Calculated properties

Compound; Space group; Case; Method; Computed band gap E_g [eV]
LaTeF; P-6m2; -; HSE; 1.4
TiSnGe2Te2; P4mm; -; HSE; 0.0
Al8LaMg3; P3m1; -; HSE; 0.0
InGa2Al2N5; R3m; -; GGA-PBEsol; 1.0
Sc6Ga2N; Fm-3m; +1% biaxial strain in the (001) plane, other dimensions held; HSE; 0.0
Hf3S5Te; R3; -; HSE06+D3; 1.4
spinel Ni2GeO4; -; (001) in-plane biaxial strain of -1%; PBEsol0; 4.6
W3Ta2Ti; Cmm2; -; optB88-vdW; 0.0